Calculated properties

compound; space group; system; functional; result; measured
orthorhombic PtSi(001) slab; -; thickness t = 8.9 Å; PW91; E_vac − E_F 4.85 eV; PtSi (Pnma): work function 5.4 eV (300 K)
WC; R3m; neutral native C interstitial, 28-atom supercell; rev-vdW-DF2; average DOS within approximately ±0.4 eV of the Fermi level 0.303 states/eV per atom; -